Computed values

crystal, space group, system, theory, remark, result
KCuTe, Cmcm, -, PBEsol, without LO-TO splitting, highest optical phonon frequency at Γ 287 cm^-1
BaSrAsI, R3m, +1.6% (11-20) biaxial strain, HSE06, -, lattice strain perpendicular to the (11-20) planes -0.932 %
Be2Al2Si2P3N3, P1, -, r2SCAN+D3(BJ), doubtful, hole effective mass (harmonic mean over directions) 0.721 mₑ
ZnAg, P4/nmm, -, PBEsol, doubtful, average band velocity magnitude at EF 11.34 10⁵ m/s